DFT results

1. G-phase Ta₆Fe₁₆Si₇, (100) face, terminated by 4 Fe, with 4 Fe and Ta beneath: r2SCAN meta-GGA vacuum work function 4.23 eV
2. Zn₂GaCr₃Te₈ (R3̄m), (0001) face, terminated by half a layer of Ga, with Zn beneath: r²SCAN+rVV10 perpendicular relaxation of the outermost gallium atoms away from the slab's central plane -0.07 Å
3. CaZrGeO₅ (P1̄), Li_Ca, growth conditions giving the lowest defect formation energy: r²SCAN with HSE06 band edges (remark: further charges may be stable) formation energy with the Fermi level at midgap 0.44 eV
4. LiYbAs (Pnma), (001) surface, ending in Li over As: r2SCAN meta-GGA surface formation energy 1.06 J/m²
5. Ba₂YGaTe₅ (Cmc2₁), Fe_Ga: r²SCAN+rVV10 with HSE06 band edges unpaired-electron count n_unp at a net charge of 0 5, unpaired-electron count n_unp at a net charge of -1 4
6. C₁₈H₆Ca₃O₁₂ (R3̄), (011̄5) face, terminated by O (out of CO₃), with CO₂ (out of CO₃), H and HC₃O beneath: r²SCAN+rVV10 filled surface-state position with respect to the VB maximum 1.51 eV, directionally averaged tensile surface stress -0.3 N/m
7. CdInAsS (R3m), Cd_In: r²SCAN+rVV10 with HSE06 band edges trap level E_t − E_v (0/-1) 0.05 eV, trap depth E_c − E_t (0/-1) 0.87 eV
8. CuGaOS (P21/c), O vacancy, in the growth that favours it most: r²SCAN with HSE06 band edges formation energy with the Fermi level at midgap 2.00 eV
9. LaₓY₁₋ₓVO₄ (x = 0.375) (I4₁/amd), random solid solution: r2SCAN meta-GGA E_f -3.28 eV/atom
10. W2SeS3 (Pm), Se vacancy: DD-RSH-CAM trap level E_t − E_v (0/-1) 1.09 eV, trap depth E_c − E_t (0/-1) 0.48 eV
11. NdNiAl₄ (Cmcm), (112) face, Al-terminated, with Ni beneath: r2SCAN meta-GGA perpendicular relaxation of the outermost aluminum atoms away from the slab's central plane -0.07 Å
12. β-Si3N4 (P63/m), B on Si's site next to B on Si's site: HSE06 hybrid DFT (remark: the host may rearrange around B_Si–B_Si(0)) association energy for (B_Si-B_Si)× from B_Si× + B_Si× (isolated defects minus complex) 1.16 eV
13. zinc-blende boron phosphide (F4̄3m), Cuᵢ: r²SCAN with HSE06 band edges trap level E_t − E_v (+1/0) 1.91 eV, trap depth E_c − E_t (+1/0) 0.05 eV
14. t-zirconia, self-trapped hole (STH): r2SCAN meta-GGA trapping energy 0.48 eV, level energy relative to the VBM (E − E_VBM) 1.84 eV, strain energy of the distorted lattice 1.36 eV, activation energy for hopping 0.04 eV
15. ZnBe3Se4 (P-43m), Zn vacancy: r²SCAN with HSE06 band edges (remark: further charges may be stable) luminescence band width at 300 K for capture of an electron by the defect with charge -1 0.34 eV
16. zinc oxide (ZnO), Y_Zn, growth conditions giving the lowest defect formation energy: r²SCAN with HSE06 band edges (remark: further charges may be stable) formation energy with the Fermi level at midgap -0.21 eV
17. KLYF (KLiYF₅) (P2₁/c), Y_Li, growth conditions giving the lowest defect formation energy: r²SCAN with HSE06 band edges formation energy with the Fermi level at midgap -2.55 eV
18. C11H18CdO10 (P-1), (101) surface, ending in H (out of H3O) over H2O (out of H3O) and O: r²SCAN+rVV10 directionally averaged tensile surface stress 0.0 N/m
19. ZrPtSi (Pnma), (210) surface, ending in Si over Zr: r2SCAN meta-GGA perpendicular relaxation of the outermost silicon atoms away from the slab's central plane 0.00 Å
20. Mg2GaSbN4 (Pmn21), interstitial H, in the growth that favours it most: r²SCAN with HSE06 band edges E_f(q = +1, E_F = E_VBM) -0.76 eV, E_f(q = 0, E_F = E_VBM) 1.85 eV, E_f(q = -1, E_F = E_VBM) 4.69 eV
21. Ba₃Ga₃N₅ (C2/c), (100) face, Ba-terminated, with Ba and 2 N beneath, from the bulk band edges: r2SCAN meta-GGA electron affinity χ 0.15 eV
22. ullmannite-type BiIrSe, (110) face, Bi-terminated, with BiIrSe beneath, from the bulk band edges: HSE06 hybrid DFT electron affinity χ 3.73 eV
23. Te₄O₉ (R3̄), N_O, site (0.03, 0.77, 0.55), multiplicity 18, Wyckoff letter f: r²SCAN+rVV10 with HSE06 band edges (remark: further charges may be stable) zero-phonon line energy E_ZPL for capture of an electron by the defect with charge 0 2.12 eV, E_rel (e⁻ capture at q = 0) 1.05 eV, mean energy of the phonons coupled to electron capture by a center of charge 0 47 meV, lower limit of the Huang-Rhys parameter for electron capture at q = 0 22.4, classical electron capture barrier for charge state 0 0.27 eV, luminescence band maximum for radiative capture of an electron by the defect with charge 0 1.06 eV
24. lanthanum tantalate (LaTaO₄) (C2/c), (110) face, LaO-terminated, with O beneath, from the bulk band edges: r2SCAN meta-GGA IP 5.13 eV